## NbW2AlC2 (P63/mmc)
HSE06 results
remark: doubtful: the average over energy may be far from the value at the Fermi level itself, and can even change the other way
density of states within about 0.4 eV of the Fermi energy: 0.402 states/eV per atom

## NbMo3S7Se (P3m1, trigonal)
r2SCAN+D3(BJ) results
density of states within about 0.4 eV of the Fermi energy: 0.202 states/eV per atom
Voigt–Reuss–Hill shear modulus: 36.17 GPa
modulus of elasticity (Hill average): 89.72 GPa
C11: 213.7 GPa
C12: 61.49 GPa
C13: 9.89 GPa

## Sc4CSeS2 (Cmme, orthorhombic)
v2-sregTM results
density of states within about 0.4 eV of the Fermi energy: 0.367 states/eV per atom

## Cu2GeTe3 (copper germanium telluride) (Cm, monoclinic), ordered Imm2 structure
HSE06 results
density of states within about 0.4 eV of the Fermi energy: 0.097 states/eV per atom

## Pt3Cd7 (Im-3m, cubic)
optB88-vdW results
density of states within about 0.4 eV of the Fermi energy: 0.384 states/eV per atom

## MgCd3Te4 (P2_1/m, monoclinic)
r2SCAN results
density of states within about 0.4 eV of the Fermi energy: 0.175 states/eV per atom

## Mn2AlSi (I4/mmm), spins ferromagnetic
r2SCAN-L results
density of states within about 0.4 eV of the Fermi energy: 0.501 states/eV per atom
near-EF spin polarization: -39.10 %
largest atomic spin magnetic moment: 2.168 Bohr magnetons

## LaNi7O12 (Im-3, cubic), keeping the LuNi7O12 lattice
N12 results
density of states within about 0.4 eV of the Fermi energy: 0.635 states/eV per atom
near-EF spin polarization: -18.29 %
largest atomic spin magnetic moment: 0.415 Bohr magnetons

## Fe6Mg2SnPb3 (Imm2, orthorhombic), at a pressure of 9 GPa
HSEsol results
density of states within about 0.4 eV of the Fermi energy: 0.395 states/eV per atom
near-EF spin polarization: -42.38 %
largest atomic spin magnetic moment: 2.778 Bohr magnetons

## Fe6SiC2F6 (P-31m, trigonal), keeping the Ti6SiC2F6 lattice
r2SCAN+rVV10 results
density of states within about 0.4 eV of the Fermi energy: 0.442 states/eV per atom
near-EF spin polarization: -33.86 %
largest atomic spin magnetic moment: 3.299 Bohr magnetons

## FeSnPb (Ima2, orthorhombic), spin polarization neglected
r2SCAN+rVV10 results
density of states within about 0.4 eV of the Fermi energy: 1.218 states/eV per atom

## YMn2Co2 (I4/mmm, tetragonal), biaxially strained by +1% in the (110) plane
r2SCAN results
remark: doubtful
density of states within about 0.4 eV of the Fermi energy: 0.611 states/eV per atom
largest atomic spin magnetic moment: 3.469 Bohr magnetons
strain energy: 2.013 meV atom⁻¹
average in-plane stress (tensile positive): 2.046 GPa